{"formula": "a-Al2O3 surface covered with fluorine at 7.2 atoms/nm²", "case": "(1-ethyl-1,4-cyclohexadiene)(ethylbenzene)ruthenium adsorbed, 1.11 nm² supercell", "xc": "transition-state theory on HSE06-D3(BJ)//r2SCAN+rVV10", "remark": "not checked against measurements; one patch of a glass that a learned potential made; the slab has a lower form", "Arrhenius desorption activation energy of the intact molecule at 250 °C [eV]": 1.45, "decadic logarithm of the molecular desorption rate constant in s⁻¹ at 150 °C": 1.7, "decadic logarithm of the molecular desorption rate constant in s⁻¹ at 250 °C": 5.0, "decadic logarithm of the molecular desorption rate constant in s⁻¹ at 350 °C": 7.2, "decadic logarithm of the molecular desorption rate constant in s⁻¹ at 450 °C": 8.8}
{"formula": "Si(100)-(2×1) with one Si–OH and one Si–H per dimer and all Si–OH sites along the same edge of the row", "case": "reaction O-H* + Hf(NEtMe)4 → O-Hf(NEtMe)3* + HNEtMe (Hf(NEtMe)4 = tetrakis(ethylmethylamido)hafnium), supercell area 1.18 nm², p_gas = 10 Pa", "xc": "transition-state theory on optB88-vdW//r2SCAN+rVV10", "remark": "r2SCAN+rVV10 missed its lab check on sticking probabilities; an upper limit; no saddle was found", "decadic logarithm of the reaction probability per incident molecule at 250 °C": 0.0}
{"formula": "OH-terminated monoclinic HfO2(-111) (2.3 terminal and 2.3 bridging OH nm⁻²)", "case": "tetrakis(dimethylamido)hafnium adsorbed on a full inhibitor layer of aniline (bound by aniline + OH* → C6H6N* + H2O; 4.6 per nm²), less one molecule per cell,, 1.31 nm² supercell", "xc": "transition-state theory on r2SCAN+rVV10", "remark": "not checked against measurements; with estimated vibrations", "Arrhenius desorption activation energy of the intact molecule at 250 °C [eV]": 0.64, "log₁₀ of the Arrhenius prefactor for desorption of the intact molecule, in s⁻¹, at 250 °C": 19.1, "decadic logarithm of the molecular desorption rate constant in s⁻¹ at 150 °C": 11.5, "decadic logarithm of the molecular desorption rate constant in s⁻¹ at 250 °C": 13.0}
{"formula": "GaN(0001) with three OH and one H2O per four surface Ga atoms", "case": "reaction O-H* + MoF6 → O-MoF5* + HF, supercell area 1.05 nm², p_gas = 10 Pa", "xc": "transition-state theory on r2SCAN+rVV10", "remark": "this method missed its lab check on sticking probabilities; a higher saddle may lie on the way; the polar slab has an unscreened field; the slab has a lower form", "log10 of the reverse rate constant in s⁻¹ at 250 °C": 10.0, "decadic logarithm of the reaction probability per incident molecule at 250 °C": 0.0}
{"formula": "amorphous SiO2 with 4.1×10¹⁴ OH/cm²", "case": "reaction O-H* + Al(iBu)3 → O-Al(iBu)2* + isobutane (Al(iBu)3 = triisobutylaluminium) at a full inhibitor layer of (dimethylamino)trimethylsilane (bound by SiMe3(NMe2) + H* → SiC3H9* + C2H7N; 2.8 per nm²), supercell area 1.45 nm², p_gas = 10 Pa", "xc": "transition-state theory on r2SCAN+rVV10", "remark": "not checked against measurements; one patch of a glass that a learned potential made; the slab has a lower form; with estimated vibrations", "base-10 logarithm of the per-site net rate in s⁻¹ at 150 °C, assuming no competing reactions": -15.4, "base-10 logarithm of the per-site net rate in s⁻¹ at 250 °C, assuming no competing reactions": -13.2, "base-10 logarithm of the per-site net rate in s⁻¹ at 350 °C, assuming no competing reactions": -11.7}
{"formula": "bare Ru(0001) surface", "case": "reaction Hf(NMe2)4 → C8H23HfN4* + H* (by C-H scission; Hf(NMe2)4 = tetrakis(dimethylamido)hafnium) at a full inhibitor layer of p-toluidine (bound by toluidine → C7H8N* + ½ H2; 1.9 per nm²), 1.57 nm² supercell", "xc": "rev-vdW-DF2//r2SCAN+rVV10", "remark": "not checked against measurements", "reaction energy before product desorption, relative to the separated reactants [eV]": 0.12}
{"formula": "dimerized (100) face of Si0.5Ge0.5 (2×1 reconstruction, every dimer atom singly H-terminated)", "case": "reaction MoO2Cl2 → MoO2Cl* + Cl* (opening one of the surface's Si-Ge bonds), supercell area 1.22 nm², p_gas = 10 Pa", "xc": "transition-state theory on r2SCAN+rVV10", "remark": "this method missed its lab check on sticking probabilities; one random arrangement of the alloy; the product can fall back, so it assumes a further step that takes 1 s; with estimated vibrations", "base-10 logarithm of the per-site net rate in s⁻¹ at 150 °C, assuming no competing reactions": -14.5, "base-10 logarithm of the per-site net rate in s⁻¹ at 250 °C, assuming no competing reactions": -12.9, "base-10 logarithm of the per-site net rate in s⁻¹ at 350 °C, assuming no competing reactions": -13.0, "base-10 logarithm of the per-site net rate in s⁻¹ at 450 °C, assuming no competing reactions": -13.0}
{"formula": "bare TiN(100)", "case": "Co(CO)3(NO) adsorbed, 1.16 nm² cell", "xc": "transition-state theory on r2SCAN+rVV10", "remark": "not checked against measurements; its electronic state is in doubt; the adsorbed molecule has a nearly broken bond", "Arrhenius desorption activation energy of the intact molecule at 250 °C [eV]": 2.63, "log₁₀ of the Arrhenius prefactor for desorption of the intact molecule, in s⁻¹, at 250 °C": 20.1, "decadic logarithm of the molecular desorption rate constant in s⁻¹ at 150 °C": -11.2, "decadic logarithm of the molecular desorption rate constant in s⁻¹ at 250 °C": -5.2, "decadic logarithm of the molecular desorption rate constant in s⁻¹ at 350 °C": -1.1, "decadic logarithm of the molecular desorption rate constant in s⁻¹ at 450 °C": 1.8}
{"formula": "native-oxide model for ruthenium consisting of a disordered RuO2 layer on Ru(0001) with 3.8 OH per square nanometre", "case": "reaction Ru(EtCp)2 → C14H17Ru* + H* (by C-H scission; Ru(EtCp)2 = bis(ethylcyclopentadienyl)ruthenium) at a full inhibitor layer of acetylacetone (enol) (bound by Hacac + OH* → C5H7O2* + H2O; 2.5 per nm²), less one molecule per cell,, 1.57 nm² supercell", "xc": "rev-vdW-DF2//r2SCAN+rVV10", "remark": "not checked against measurements; its electronic state is in doubt; one patch of a glass that a learned potential made", "transition-state energy referenced to the reactants at infinite separation [eV]": 1.10, "energy barrier with respect to the adsorbed state [eV]": 2.21, "ETS(inhibited) − ETS(uninhibited), each at its best site [eV]": 1.29, "reaction energy before product desorption, relative to the separated reactants [eV]": -0.13}
{"formula": "amorphous Si3N4 functionalized with fluorine at 4.3 atoms/nm² and NH at 4.3 groups/nm²", "case": "reaction RuCp2 → Ru(C5H5)* + C5H5* (opening one of the surface's Si-N bonds; RuCp2 = bis(cyclopentadienyl)ruthenium), 1.16 nm² supercell", "xc": "r2SCAN+rVV10", "remark": "this method missed its lab check on barriers; a higher saddle may lie on the way; crowded by its periodic images; its edge-sharing tetrahedra may be unusually reactive; one patch of a glass that a learned potential made; the saddle covers only part of the step; the slab has a lower form", "energy barrier with respect to the adsorbed state [eV]": 2.97, "transition-state energy referenced to the reactants at infinite separation [eV]": 2.29}
{"formula": "bare W(110)", "case": "reaction HfCl4 → HfCl3* + Cl* at a full inhibitor layer of butanethiol (bound by BuSH → C4H9S* + ½ H2; 6.1 per nm²), less one molecule per cell,, 1.48 nm² cell, gas at 10 Pa", "xc": "transition-state theory on r2SCAN+rVV10", "remark": "not checked against measurements; from a constrained structure, not a true saddle; the inhibitors move aside, over an unknown barrier; the product can fall back, so it assumes a further step that takes 1 s; the reference layer relaxed to a lower form; the top may be a constrained point on the way into the layer; the top of the way in, as none of the reaction's own was located; with estimated vibrations", "base-10 logarithm of the per-site net rate in s⁻¹ at 150 °C, assuming no competing reactions": -8.4, "base-10 logarithm of the per-site net rate in s⁻¹ at 250 °C, assuming no competing reactions": -6.9, "base-10 logarithm of the per-site net rate in s⁻¹ at 350 °C, assuming no competing reactions": -6.9}
{"formula": "bare Cu(111) surface", "case": "reaction [C6H6N]* + Si2Cl6 → Cl* + [C6H6N]Si(SiCl3)Cl2 at a full inhibitor layer of aniline (bound by aniline → C6H6N* + ½ H2; 5.4 per nm²), supercell area 1.48 nm², p_gas = 10 Pa", "xc": "transition-state theory on rev-vdW-DF2//r2SCAN+rVV10", "remark": "not checked against measurements; a surface atom is drawn up, over an unknown barrier; with estimated vibrations", "Arrhenius desorption energy E_des of the gaseous product, T = 400 °C [eV]": 0.74, "400 °C desorption rate constant of the gaseous product, as log10(k/s⁻¹)": 12.5}
{"formula": "amorphous MoO3 with 4.1 OH per nm² (a model of molybdenum's native oxide), carrying the product of O-H* + Ru(tmm)(CO)3 → O-Ru(CO)3(tmm·H)*", "case": "reaction Ru(CO)3(tmm·H)* + H2 → RuH(CO)3* + tmm·H2, supercell area 1.46 nm², p_gas = 10 Pa", "xc": "transition-state theory on rev-vdW-DF2//r2SCAN+rVV10", "remark": "not checked against measurements; one patch of a glass that a learned potential made", "Arrhenius activation energy at 250 °C, relative to the adsorbed state [eV]": 1.37, "base-10 logarithm of the unimolecular rate constant from the adsorbed state in s⁻¹ at 250 °C": -2.9, "log10 of the reverse rate constant in s⁻¹ at 250 °C": -0.8, "Arrhenius desorption energy E_des of the gaseous product, T = 250 °C [eV]": 0.60, "250 °C desorption rate constant of the gaseous product, as log10(k/s⁻¹)": 11.4, "decadic logarithm of the reaction probability per incident molecule at 250 °C": -14.1}
{"formula": "bare Mo(110)", "case": "reaction [C5H14NSi]* + InCp → C5H5* + [C5H14NSi]In* (InCp = (cyclopentadienyl)indium) at a full inhibitor layer of (dimethylamino)trimethylsilane (bound by SiMe3(NMe2) → SiC5H14N* + ½ H2; 2.0 per nm²), 1.54 nm² cell, gas at 10 Pa", "xc": "transition-state theory on optB88-vdW//r2SCAN+rVV10", "remark": "not checked against measurements; from a constrained structure, not a true saddle; with estimated vibrations", "base-10 logarithm of the unimolecular rate constant from the adsorbed state in s⁻¹ at 250 °C": 1.6}
{"formula": "bare Co(0001)", "case": "reaction Ru(acac)2(CO)2 → C12H13O6Ru* + H* (by C-H scission; Ru(acac)2(CO)2 = bis(acetylacetonato)dicarbonylruthenium), 1.47 nm² cell", "xc": "r2SCAN+rVV10", "remark": "this method missed its lab check on barriers; a higher saddle may lie on the way; an unconfirmed saddle; crowded by its periodic images; the adsorbed molecule has a nearly broken bond", "energy barrier with respect to the adsorbed state [eV]": 0.30}
{"formula": "amorphous InGaZnO4 with 6.9×10¹⁴ OH/cm²", "case": "RuO4 adsorbed, supercell area 1.16 nm², p_gas = 10 Pa", "xc": "transition-state theory on r2SCAN+rVV10", "remark": "not checked against measurements; one patch of a glass that a learned potential made; the slab has a lower form", "log₁₀ of the equilibrium fractional surface coverage of the undissociated molecule at 250 °C, reactions excluded": -4.8}
{"formula": "hydroxylated monoclinic ZrO2(-111), with 4.5 bridging OH per nm², carrying the product of O-H* + Mo(NMe2)4 → O-Mo(NMe2)3* + HNMe2", "case": "reaction Mo(NMe2)3* + H2 → MoH(NMe2)2* + HNMe2 (with further changes of bonds), supercell area 1.33 nm², p_gas = 10 Pa", "xc": "transition-state theory on HSE06-D3(BJ)//r2SCAN+rVV10", "remark": "not checked against measurements; a barrierless path may exist; a bond of the adsorbed molecule is much longer than in the gas; includes a rearrangement of the surface; the precursor's own reaction is doubtful", "Arrhenius activation energy at 250 °C, relative to the adsorbed state [eV]": 0.66, "base-10 logarithm of the unimolecular rate constant from the adsorbed state in s⁻¹ at 250 °C": 6.7}
{"formula": "hydroxylated (0001) face of hexagonal La2O3 at an areal OH density of 10.0 nm⁻²", "case": "reaction [C4H9S]* + Ru(EtCp)2 → EtCp* + [C4H9S]Ru(EtCp) (Ru(EtCp)2 = bis(ethylcyclopentadienyl)ruthenium) at a full inhibitor layer of butanethiol (bound by BuSH + OH* → C4H9S* + H2O; 5.8 per nm²), less one molecule per cell,, supercell area 1.20 nm², p_gas = 10 Pa", "xc": "transition-state theory on r2SCAN+rVV10", "remark": "not checked against measurements; from a constrained structure, not a true saddle; other bonds change too; the final products' energy is unknown; the slab has a lower form; the surface has many forms, and lower ones may exist; with estimated vibrations", "base-10 logarithm of the per-site net rate in s⁻¹ at 150 °C, assuming no competing reactions": -68.0, "base-10 logarithm of the per-site net rate in s⁻¹ at 250 °C, assuming no competing reactions": -55.3, "base-10 logarithm of the per-site net rate in s⁻¹ at 350 °C, assuming no competing reactions": -46.7}
{"formula": "a-TiO2 (4.1 OH nm⁻²) bearing O-Mo(CO)3(cht·H)* from O-H* + Mo(cht)(CO)3 → O-Mo(CO)3(cht·H)*", "case": "reaction Mo(CO)3(cht·H)* + H2 → MoH(CO)3(cht·H)* + H* (with that H on an atom that held the fragment), 1.46 nm² supercell", "xc": "optB88-vdW//r2SCAN+rVV10", "remark": "not checked against measurements; one patch of a glass that a learned potential made", "reaction energy before product desorption, relative to the separated reactants [eV]": 0.28}